NiRu2IrAl4 in R-3m, No. 166
functional: r2SCAN
mean Bader charge (Ni): -1.20 e
mean Bader charge (Ru): -2.21 e
mean Bader charge (Ir): -2.86 e
mean Bader charge (Al): 2.12 e

Y2Pt3GaSn4 in P-4m2
functional: r2SCAN
absorption of a small sphere in water (400 to 700 nm): 14 μm²/μm³
absorption of a small sphere in water (700 to 1350 nm): 5.4 μm²/μm³

Ba4Ca5 in I4/mmm
functional: r2SCAN
formation energy: 0.03 eV per atom

Fe4Pt5Zn in P4/mmm
functional: r2SCAN
states at the Fermi level: 0.54 per eV per atom

Ni2MnGe in Cmcm, No. 63
functional: r2SCAN
electrons per atom (filled shells, Ge 4p): 3.2
band centre from the Fermi level (filled shells, Ge 4p): -4.48 eV

ScNiRu2B in P4/mmm, No. 123
functional: r2SCAN
formation energy: -0.43 eV per atom

Sr2SnGe in P21/m, No. 11
functional: r2SCAN
mean Bader charge (Sr): 1.32 e
mean Bader charge (Sn): -1.21 e
mean Bader charge (Ge): -1.44 e

Ti4SnS8 in R-3m, No. 166
functional: r2SCAN
states at the Fermi level per eV per atom of its element (Ti 3d): 1.21
states at the Fermi level per eV per atom of its element (Sn 5s): 0.051
states at the Fermi level per eV per atom of its element (Sn 5p): 0.10
states at the Fermi level per eV per atom of its element (S 3p): 0.10

GdAg2O4 in C2/c, No. 15
functional: r2SCAN
electron effective mass: 2.70 electron masses

Sr3As2F in C2/c, No. 15
functional: r2SCAN+rVV10 shifted to the HSE06 gap
calculated onset above band gap: 0.11 eV
onset of direct absorption at 10 per μm: 2.58 eV
direct absorption at 589 nm: 3.8 per μm
efficiency of an ideal solar cell 0.5 μm thick by direct absorption: 26.4 %

Sr2Mg6Zn in C2/m, No. 12
functional: r2SCAN
shear modulus: 15.2 GPa
Young's modulus: 39.0 GPa
Poisson ratio: 0.29
density: 2.58 g/cm³
hydrostatic bulk modulus: 30.4 GPa
universal anisotropy index: 0.67

RhPdPt2 in P4/mmm, No. 123
functional: r2SCAN
field gradient Vzz (Rh): -1.58 ×10²¹ V/m²
field gradient's asymmetry (Rh): 0.00
field gradient Vzz (Pd): 0.59 ×10²¹ V/m²
field gradient's asymmetry (Pd): 0.00
quadrupole coupling size (Pd): 9.35 MHz
highest NQR line (Pd): 2.81 MHz

BiGa2AlSe6 in C2/c, No. 15
functional: r2SCAN+rVV10
quadrupole coupling size (Ga): 27.0 MHz
highest NQR line (Ga): 13.7 MHz
field gradient Vzz (Al): -1.49 ×10²¹ V/m²
field gradient's asymmetry (Al): 0.38
quadrupole coupling size (Al): 5.29 MHz
highest NQR line (Al): 1.55 MHz

RhPt6Al in P4/mmm, No. 123
functional: r2SCAN
interband ε2 (3 eV): 14
interband ε2 (5 eV): 5.3

Fr2TlAlH6 in Fm-3m
functional: r2SCAN
volume: 17.9 Å³ per atom

Mn3W(PO4)6 in R3
functional: r2SCAN+U
mean Bader charge (Mn): 2.18 e
mean Bader charge (W): 3.35 e
mean Bader charge (P): 3.90 e
mean Bader charge (O): -1.39 e